First-principles data

formula & symmetry & method & Hf 5d PDOS at EF (states/eV/Hf atom) & Ti 3d PDOS at EF (states/eV/Ti atom) & As 4s PDOS at EF (states/eV/As atom) & As 4p PDOS at EF (states/eV/As atom) \\
\hline
TiHfAs & Pnma, #62 & r2SCAN & 0.54 & 1.16 & 0.009 & 0.055 \\